Mo solutes at the symmetric Σ11 (113)[1-10] tilt boundary in fcc Cu, substituting for Cu, 1.18 solute atoms per nm²
functional: LDA + Landauer transport
remark: the same calculation in r2SCAN missed its lab check on pure metals' clean boundaries; what a magnetic solute adds depends strongly on the functional; the functionals differ on the solute's moment; may not be converged; its magnetic state is unsure
specific resistance added to the clean boundary's: 0.39 fΩ m²
specific resistance: 0.454 fΩ m²
mean electron reflection probability: 34.1 %
Landauer conductance per area: 0.7506 ×10¹⁵ S/m²

Ti at the Σ7 (321)[-111] symmetric tilt grain boundary in bcc Mo, substituting for Mo, 5.38 solute atoms per nm²
functional: PBEsol + Landauer transport
remark: the same calculation in r2SCAN missed its lab check on pure metals' clean boundaries; the solute hardly binds there; the solute's site lies off the boundary plane; the solute changed the boundary's structure; may not be converged
specific resistance added to the clean boundary's: 0.137 fΩ m²
specific resistance: 0.875 fΩ m²
mean electron reflection probability: 51.9 %
Landauer conductance per area: 0.5929 ×10¹⁵ S/m²